Computed values

LaUS2 (R-3m) was studied in DFT (r2SCAN), where its mean specific surface energy of the Wulff polyhedron equals 0.72 J m⁻², its proportion of the equilibrium particle surface occupied by the dominant facet type equals 99 %, its flatness of the minimum-surface-energy crystal shape equals 1, its elongation of the equilibrium morphology equals 1.02, its Wadell sphericity of the Wulff polyhedron equals 0.81 and its 5 nm particle formation energy equals -1.913 eV per atom.
MoSi2-type Hf2Cu (I4/mmm) was studied in DFT (r2SCAN), where its mean specific surface energy of the Wulff polyhedron equals 2.04 J m⁻², its flatness of the minimum-surface-energy crystal shape equals 1.11, its elongation of the equilibrium morphology equals 1, its Wadell sphericity of the Wulff polyhedron equals 0.96 and its 5 nm particle formation energy equals 0.142 eV per atom.
Within DFT (r2SCAN), ScNbO4 (I41md) is found to have a mean specific surface energy of the Wulff polyhedron of 0.97 J m⁻², a flatness of the minimum-surface-energy crystal shape of 1 and a 5 nm particle formation energy of -3.220 eV per atom.
Dy3ScV4O16 (P-4m2) was studied in DFT (PBEsol), where its mean specific surface energy of the Wulff polyhedron equals 0.67 J m⁻², its proportion of the equilibrium particle surface occupied by the dominant facet type equals 67 %, its flatness of the minimum-surface-energy crystal shape equals 1, its elongation of the equilibrium morphology equals 1.75, its Wadell sphericity of the Wulff polyhedron equals 0.83 and its 5 nm particle formation energy equals -2.977 eV per atom.
ZrOSe (P4/nmm) was studied in DFT (r2SCAN), where its mean specific surface energy of the Wulff polyhedron equals 0.31 J m⁻², its proportion of the equilibrium particle surface occupied by the dominant facet type equals 79 %, its flatness of the minimum-surface-energy crystal shape equals 7.05, its elongation of the equilibrium morphology equals 1, its Wadell sphericity of the Wulff polyhedron equals 0.52 and its 5 nm particle formation energy equals -2.534 eV per atom.
Within DFT (r2SCAN), Dy2CrGeO8 (I-4m2) is found to have a mean specific surface energy of the Wulff polyhedron of 0.87 J m⁻², a proportion of the equilibrium particle surface occupied by the dominant facet type of 75 % and a flatness of the minimum-surface-energy crystal shape of 1.
Within DFT (r2SCAN), NdPS (#62) is found to have a mean specific surface energy of the Wulff polyhedron of 0.69 J m⁻², a proportion of the equilibrium particle surface occupied by the dominant facet type of 36 %, a flatness of the minimum-surface-energy crystal shape of 1.18, an elongation of the equilibrium morphology of 1.5, a Wadell sphericity of the Wulff polyhedron of 0.85 and a 5 nm particle formation energy of -1.674 eV per atom.
Within DFT (r2SCAN), PbFCl-type CaHCl (#129) (face: (0 0 1)) is found to have a mean specific surface energy of the Wulff polyhedron of 0.28 J m⁻², a proportion of the equilibrium particle surface occupied by the dominant facet type of 66 %, a flatness of the minimum-surface-energy crystal shape of 4.14, an elongation of the equilibrium morphology of 1, a Wadell sphericity of the Wulff polyhedron of 0.68 and a 5 nm particle formation energy of -1.697 eV per atom.
Within DFT (r2SCAN), alpha-Ta2C (P-3m1) is found to have a mean specific surface energy of the Wulff polyhedron of 2.84 J m⁻², a proportion of the equilibrium particle surface occupied by the dominant facet type of 75 %, a flatness of the minimum-surface-energy crystal shape of 1, an elongation of the equilibrium morphology of 1.01, a Wadell sphericity of the Wulff polyhedron of 0.88 and a 5 nm particle formation energy of -0.363 eV per atom.
ZrSiS (#129) (face: (0 0 1)) was studied in DFT (r2SCAN), where its mean specific surface energy of the Wulff polyhedron equals 0.75 J m⁻², its proportion of the equilibrium particle surface occupied by the dominant facet type equals 63 %, its flatness of the minimum-surface-energy crystal shape equals 3.68, its elongation of the equilibrium morphology equals 1, its Wadell sphericity of the Wulff polyhedron equals 0.71 and its 5 nm particle formation energy equals -1.222 eV per atom.
Within DFT (r2SCAN), AlCu4Er (#65) is found to have a mean specific surface energy of the Wulff polyhedron of 1.65 J m⁻², a proportion of the equilibrium particle surface occupied by the dominant facet type of 28 %, a flatness of the minimum-surface-energy crystal shape of 1.02, an elongation of the equilibrium morphology of 1.07, a Wadell sphericity of the Wulff polyhedron of 0.96 and a 5 nm particle formation energy of -0.153 eV per atom.
Within DFT (r2SCAN), Zr2FeCo (Fm-3m) is found to have a mean specific surface energy of the Wulff polyhedron of 2.13 J m⁻², a flatness of the minimum-surface-energy crystal shape of 1, an elongation of the equilibrium morphology of 1, a Wadell sphericity of the Wulff polyhedron of 0.96 and a 5 nm particle formation energy of 0.086 eV per atom.